With rev-vdW-DF2, we obtain for the reaction SiHCl* → SiCl* + H* on Si-terminated tetragonal WSi2(112) (remark: the barrier may be too low, as DFT didn't follow the whole path) a Si-H distance in the transition state (breaking bond) of 2.00 Å, a magnitude of the transition state's imaginary frequency (rigid slab) of 388 cm-1, a net Bader charge on the adsorbate in the transition state of -0.33 e and a zero-point correction to the forward barrier of -0.05 eV.

Calculations on SiH3F(ads) → SiH2F(ads) + H(ads) on Si-terminated TaSi2(10-12) with rev-vdW-DF2 yield a Si-H distance in the transition state (breaking bond) of 2.07 Å, a magnitude of the transition state's imaginary frequency (rigid slab) of 520 cm-1, a net Bader charge on the adsorbate in the transition state of -0.71 e and a zero-point correction to the forward barrier of -0.06 eV.

With rev-vdW-DF2, we obtain for the reaction SiHCH3* → SiCH3* + H* on Si-terminated CoSi2(111) (remark: the barrier may be too low, as DFT didn't follow the whole path) a Si-H distance in the transition state (breaking bond) of 2.43 Å, a magnitude of the transition state's imaginary frequency (rigid slab) of 91 cm-1, a net Bader charge on the adsorbate in the transition state of -0.22 e and a zero-point correction to the forward barrier of -0.05 eV.

Calculations on decomposition of surface-bound SiH2F2 to SiHF2* and H* on Ru/Si-terminated CsCl-type RuSi (110) with rev-vdW-DF2 (remark: it probably has a faster way to split) yield a Si-H distance in the transition state (breaking bond) of 3.27 Å, a magnitude of the transition state's imaginary frequency (rigid slab) of 470 cm-1, a net Bader charge on the adsorbate in the transition state of -0.06 e and a zero-point correction to the forward barrier of -0.08 eV.